First-principles data

Crystal	Space group	System	Functional	Remark	Result
tetragonal Ti2Cu	I4/mmm, no. 139	-	MACE-MPA-0 (machine-learned potential)	-	volume 15 Å³ per atom
tetragonal CaC2 (001)	I4/mmm, no. 139	6.3 Å film	PBEsol	-	ionization potential 5.8 eV
Hf2ZrS3Se3	-	nanosheet	LDA	-	electron affinity 5.4 eV
NbRu2Al	P4/mmm	neutral Al vacancy, 32-atom cell	r2SCAN	-	density of states within about 0.4 eV of the Fermi level 0.266 states/eV per atom
tetragonal HfCoNiSi2 (100)	I-4m2, no. 119	7.4 Å film	PET-OMat-S (machine-learned potential)	-	surface energy 2.2 J/m²
Li2CaGeO4	I-42m	(100) surface, 5.1 Å film	PBE	-	ionization potential 6.9 eV
WGe2	I4/mmm	neutral H interstitial, 48-atom cell, W-rich	PET-MAD-S 1.6 (machine-learned potential)	-	formation energy 1.2 eV
monoclinic W3MoSe4Te4	Pm, no. 6	neutral vacancy on the Te sublattice (site 2 of 4), 24-atom cell	r²SCAN+rVV10	-	net spin moment of the cell 0.000 μB; largest spin moment on one atom 0.000 μB
YP	Fm-3m	(001) surface, 8.4 Å film	r2SCAN	-	work function 3.9 eV
tetragonal Ta3TiC4	P4/mmm, no. 123	neutral vacancy on the Ti sublattice, 32-atom cell, from the pure elements	MACE-MPA-0 (machine-learned potential)	-	formation energy 5.5 eV
tetragonal Ga2AlAs3 (100)	I-4m2, no. 119	6.1 Å film	HSEsol	-	electron affinity 4.7 eV
Zn2SSe	P3m1	(11-20) surface, 7.7 Å film	BLYP+D3	-	ionization potential 5.8 eV
hexagonal Re2N	P6_3/mmc, no. 194	N-site C, 1 in 8	PBEsol	-	substitution energy -0.1 eV
trigonal MoSeTe	P-3m1, no. 164	nanosheet, 1 layer	PBE	doubtful: it includes the strain energy of another functional's geometry	formation energy -0.5 eV per atom
monoclinic HfTiS4	C2/c, no. 15	nanosheet, 2 layers	r2SCAN	-	calculated band gap 0.8 eV
orthorhombic FeSb2 (001)	Pnnm, no. 58	6.2 Å film	PBEsol	doubtful	surface energy 1.3 J/m²
fcc Pt	-	-	PBEsol	-	density of states within about 0.2 eV of the Fermi level 1.767 states/eV per atom; mean Fermi velocity 4.371 10⁵ m/s
trigonal Ga2AlSb3 (11-20)	P3m1, no. 156	6.6 Å film	r2SCAN	-	calculated smallest direct gap 0.661 eV
rhombohedral InFe3O6	R3, no. 146	-	r2SCAN	-	largest spin moment on one atom 4.036 μB
tetragonal HfTiN2 (110)	P4/mmm, no. 123	4.3 Å film	LDA	-	density of states within about 0.2 eV of the Fermi level 0.512 states/eV per atom
trigonal In2GaAlN4 (11-20)	P3m1, no. 156	6.7 Å film	PBE0@PBE	-	ionization potential 6.6 eV
monoclinic Si5C3	Pm, no. 6	neutral vacancy on the Si sublattice (site 3 of 5), 32-atom cell, Si-rich	LAK	doubtful: it includes the strain energy of another functional's geometry	formation energy -0.7 eV
orthorhombic Cd4ZnS3Se2 (100)	Imm2, no. 44	4.1 Å film	optB86b-vdW	-	electron affinity 3.9 eV
orthorhombic ZrTaIr2Si2 (100)	Pmn2_1, no. 31	7.8 Å film	PW91	-	calculated band gap 0.0 eV